Calculations on AgZn2GaTe4 (I-42m) (temperature: 600, bands: hse06, carriers: holes, doping: 19) with AMSET without the carriers' screening of phonons (r2SCAN's bands fitted to HSE06's, with spin-orbit coupling) yield an AMSET thermopower at 600 K for 10¹⁹ cm⁻³ hole doping of 365 μV K⁻¹, an AMSET power factor S²σ at optimal hole doping at 600 K of 16.5 μW/(cm K²), an AMSET best-axis power factor S²σ at optimal hole doping at 600 K of 16.7 μW/(cm K²), an AMSET peak σS² along the most favorable axis divided by σS² along the least favorable axis at equal p-type doping and 600 K of 1.0 and a peak p-type ZT at 600 K with an assumed lattice thermal conductivity of 0.64.

With AMSET without the carriers' screening of phonons (r2SCAN's bands fitted to HSE06's, with spin-orbit coupling), we obtain for CuAgAsP3 (P2_1, No. 4) (temperature: 600, bands: hse06, carriers: holes, doping: 19) an AMSET thermopower at 600 K for 10¹⁹ cm⁻³ hole doping of 449 μV K⁻¹.

With AMSET without the carriers' screening of phonons (r2SCAN's bands fitted to HSE06's, with spin-orbit coupling), we obtain for PbThTe3 (Fddd, No. 70) (temperature: 600, bands: hse06, carriers: holes, doping: 19) an AMSET thermopower at 600 K for 10¹⁹ cm⁻³ hole doping of 509 μV K⁻¹, an AMSET power factor S²σ at optimal hole doping at 600 K of 3.3 μW/(cm K²), an AMSET best-axis power factor S²σ at optimal hole doping at 600 K of 3.8 μW/(cm K²), an AMSET peak σS² along the most favorable axis divided by σS² along the least favorable axis at equal p-type doping and 600 K of 1.6 and a peak p-type ZT at 600 K with an assumed lattice thermal conductivity of 0.18.

Calculations on LiHfZrIr2CuSn2 (R3m, No. 160) (temperature: 600, bands: hse06, carriers: holes, doping: 19) with AMSET without the carriers' screening of phonons (r2SCAN's bands fitted to HSE06's, with spin-orbit coupling) yield an AMSET thermopower at 600 K for 10¹⁹ cm⁻³ hole doping of 566 μV K⁻¹, an AMSET power factor S²σ at optimal hole doping at 600 K of 88.6 μW/(cm K²), an AMSET best-axis power factor S²σ at optimal hole doping at 600 K of 100.1 μW/(cm K²), an AMSET peak σS² along the most favorable axis divided by σS² along the least favorable axis at equal p-type doping and 600 K of 1.2 and a peak p-type ZT at 600 K with an assumed lattice thermal conductivity of 2.07.

With AMSET without the carriers' screening of phonons (r2SCAN's bands fitted to HSE06's, with spin-orbit coupling), we obtain for Cu2ZnGeTe4 (Pc, No. 7) (temperature: 600, bands: hse06, carriers: holes, doping: 19) an AMSET thermopower at 600 K for 10¹⁹ cm⁻³ hole doping of 349 μV K⁻¹, an AMSET power factor S²σ at optimal hole doping at 600 K of 35.0 μW/(cm K²), an AMSET best-axis power factor S²σ at optimal hole doping at 600 K of 37.0 μW/(cm K²), an AMSET peak σS² along the most favorable axis divided by σS² along the least favorable axis at equal p-type doping and 600 K of 1.1 and a peak p-type ZT at 600 K with an assumed lattice thermal conductivity of 1.06.

With AMSET without the carriers' screening of phonons (r2SCAN's bands fitted to HSE06's, with spin-orbit coupling), we obtain for Cu4MgNb2Te8 (C2, No. 5) (temperature: 600, bands: hse06, carriers: holes, doping: 19) an AMSET thermopower at 600 K for 10¹⁹ cm⁻³ hole doping of 443 μV K⁻¹, an AMSET power factor S²σ at optimal hole doping at 600 K of 12.1 μW/(cm K²), an AMSET best-axis power factor S²σ at optimal hole doping at 600 K of 15.7 μW/(cm K²), an AMSET peak σS² along the most favorable axis divided by σS² along the least favorable axis at equal p-type doping and 600 K of 2.3 and a peak p-type ZT at 600 K with an assumed lattice thermal conductivity of 0.59.

With AMSET without the carriers' screening of phonons (r2SCAN's bands fitted to HSE06's, with spin-orbit coupling), we obtain for Se8S (C2, No. 5) an AMSET thermopower at 600 K for 10¹⁹ cm⁻³ hole doping of 485 μV K⁻¹ and an inverse hole lifetime due to polar phonons in the impurity-free crystal at 600 K of 47.7 per ps.

Calculations on CdZnSbAs (P212121) (temperature: 600, bands: hse06, carriers: holes, doping: 19) with AMSET without the carriers' screening of phonons (r2SCAN's bands fitted to HSE06's, with spin-orbit coupling) yield an AMSET thermopower at 600 K for 10¹⁹ cm⁻³ hole doping of 241 μV K⁻¹, an AMSET power factor S²σ at optimal hole doping at 600 K of 18.3 μW/(cm K²), an AMSET best-axis power factor S²σ at optimal hole doping at 600 K of 23.9 μW/(cm K²), an AMSET peak σS² along the most favorable axis divided by σS² along the least favorable axis at equal p-type doping and 600 K of 1.6 and a peak p-type ZT at 600 K with an assumed lattice thermal conductivity of 0.57.